RbTl2(IO3)2I [Cm] by HSE → calculated minimum direct band gap 3.69 eV
SnBrF [P2₁2₁2₁, orthorhombic] by r2SCAN+rVV10 → calculated minimum direct band gap 2.84 eV
BaB2S4 [I422] by HSE → calculated minimum direct band gap 3.68 eV
Tl2U2O7 [C2/m] by HSE → calculated minimum direct band gap 3.14 eV